r2SCAN predicts that a (100)-oriented surface of VPt7 (I4/mmm) (7.8 Å slab) has a surface energy of 2.18 J/m2.
TM predicts that a (010)-oriented surface of FePt3Ga (C2/c) (21.7 Å slab) (remark: doubtful: it includes the strain energy of another functional's geometry) has a surface energy of 2.39 J/m2.
PBEsol predicts that a (001)-oriented surface of Ba2Sr2Zn (I4/mmm) (13.4 Å slab) has a surface energy of 0.40 J/m2.
MS0 gives the (100) surface of MgLaZn2In (I-4m2) (4.4 Å film) (remark: doubtful: it includes the strain energy of another functional's geometry) a surface energy of 1.06 J/m2.
HISS+SOC gives a (11-20)-oriented surface of HfZrB4 (P6/mmm) (6.3 Å slab) (remark: doubtful: it includes the strain energy of another functional's geometry) a surface energy of 4.00 J/m2.
MS-PBEl gives a (010)-oriented surface of MoSi3C4 (Cm) (4.6 Å slab) (remark: doubtful: it includes the strain energy of another functional's geometry) a surface energy of 2.05 J/m2.
LDA predicts that a (010)-oriented surface of Rb2AuCuTe2 (C2/m) (8.1 Å slab) (remark: doubtful: it includes the strain energy of another functional's geometry) has a surface energy of 0.31 J/m2.
r2SCAN+SOC predicts that a (110)-oriented surface of ZrPtIn (F-43m) (11.2 Å slab) (remark: doubtful: it includes the strain energy of another functional's geometry) has a surface energy of 1.51 J/m2.
PET-OMAD-S+D3(BJ) (machine-learned potential) gives a (11-20)-oriented surface of InAl3Sb4 (R3m) (4.4 Å slab) a surface energy of 0.71 J/m2.
PET-OMat-S (machine-learned potential) predicts that the (100) surface of Co5Pd2 (C2/m) (8.4 Å film) has a surface energy of 1.99 J/m2.
MACE-MPA-0 (machine-learned potential) gives a (100)-oriented surface of TaRuCo2 (I4/mmm) (9.2 Å slab) a surface energy of 2.57 J/m2.
PBEsol predicts that a (110)-oriented surface of AgAl3 (P4/nmm) (4.1 Å slab) has a surface energy of 1.13 J/m2.
PET-OMAD-S (machine-learned potential) predicts that a (100)-oriented surface of InGa4Al (C2/m) (13.5 Å slab) has a surface energy of 0.53 J/m2.
r2SCAN+rVV10 gives the (110) surface of La2Fe2P2N (C2/m) (3.5 Å film) (remark: doubtful: it includes the strain energy of another functional's geometry) a surface energy of 1.45 J/m2.
PBEsol gives a (11-20)-oriented surface of ZrNbAlC (P-3m1) (8.0 Å slab) a surface energy of 2.47 J/m2.
HISS gives the (110) surface of Nb4W3Mo4 (C2/m) (4.4 Å film) (remark: doubtful: it includes the strain energy of another functional's geometry) a surface energy of 3.31 J/m2.
r2SCAN+D3(BJ)-ATM predicts that a (010)-oriented surface of K2HOBr (P2_1/m) (8.4 Å slab) has a surface energy of 0.35 J/m2.
HSE06 gives a (111)-oriented surface of K2PtCl6-type rubidium hafnium chloride (11.7 Å slab) a surface energy of 0.05 J/m2.
r2SCAN+SOC predicts that the (110) surface of HfZr4C4N (I4/mmm) (9.3 Å film) (remark: doubtful: it includes the strain energy of another functional's geometry) has a surface energy of 1.66 J/m2.
HSE12s predicts that the (010) surface of Y6PtZn5 (Cmmm) (7.4 Å film) (remark: doubtful: it includes the strain energy of another functional's geometry) has a surface energy of 1.19 J/m2.
HSE06 gives a (110)-oriented surface of Nb2Ru3Al (P4/mmm) (8.8 Å slab) (remark: doubtful: it includes the strain energy of another functional's geometry) a surface energy of 2.24 J/m2.
MACE-MPA-0 (machine-learned potential) predicts that a (10-11)-oriented surface of Hf4C3 (R-3m) (5.6 Å slab) has a surface energy of 2.84 J/m2.
r2SCAN gives a (010)-oriented surface of Fe2Zr3Si4 (C2/m) (3.9 Å slab) a surface energy of 2.18 J/m2.
LDA gives a (100)-oriented surface of LaPdGaAl2 (Imm2) (8.6 Å slab) (remark: doubtful: it includes the strain energy of another functional's geometry) a surface energy of 1.42 J/m2.
PBEsol predicts that a (11-20)-oriented surface of K5AuP2 (R-3m) (5.6 Å slab) has a surface energy of 0.29 J/m2.
r2SCAN predicts that the (11-20) surface of Y2Cu2GeSn (P3m1) (6.5 Å film) has a surface energy of 1.46 J/m2.
PBEsol predicts that a (110)-oriented surface of MoCu5 (P4/mmm) (3.6 Å slab) has a surface energy of 1.99 J/m2.
HISS predicts that a (010)-oriented surface of Ba3In4Ge2 (C2/m) (7.1 Å slab) (remark: doubtful: it includes the strain energy of another functional's geometry) has a surface energy of 0.70 J/m2.
LDA gives the (110) surface of Y3Cu (P4/mmm) (4.9 Å film) (remark: doubtful: it includes the strain energy of another functional's geometry) a surface energy of 1.18 J/m2.
r2SCAN predicts that a (110)-oriented surface of Mg2NiAg (Fm-3m) (8.9 Å slab) has a surface energy of 1.09 J/m2.
HSE06 predicts that the (10-10) surface of LaAgAl4Ge2 (R-3m) (6.1 Å film) (remark: doubtful: it includes the strain energy of another functional's geometry) has a surface energy of 1.14 J/m2.
r2SCAN gives the (110) surface of V5RuFe4 (P4/mmm) (8.1 Å film) (remark: doubtful) a surface energy of 2.48 J/m2.